Calculated properties

We ran r2SCAN meta-GGA on the (100) TlUVO₆ surface in P2₁/c and found that its VBM depth below vacuum is 6.80 eV.
We ran r2SCAN meta-GGA on L12 Ni₃Ga (elements: metals) and found that its lowest antisite pair formation energy is 0.88 eV.
When CaAgN in I4/mmm is calculated with r2SCAN meta-GGA, the formation energy is -0.47 eV/atom.
When Cu₂AuTaTe₄ in P4̄2m is calculated with r2SCAN+rVV10, the mean atomic volume is 27.0 Å^3/atom.
We ran DFT (PBEsol) on the (114) VRe₄B₃ surface in I4/mcm and found that its surface formation energy is 3.29 J/m².
When LaAc₃O₄Te₂ in C2/m is calculated with HSE06 hybrid DFT, the mean atomic volume is 24.0 Å^3/atom.
When olivine cadmium orthogermanate is calculated with r2SCAN meta-GGA, the net spin moment is 0.00 μ_B/atom.
We ran HSE06 hybrid DFT on SrAs₂O₄ in P2₁/c and found that its calculated smallest valence-to-conduction band separation at the same k-point is 3.76 eV, its mass density is 4.35 g/cm3 and its signed distance to the hull of all other phases (positive above) is 156 meV per atom.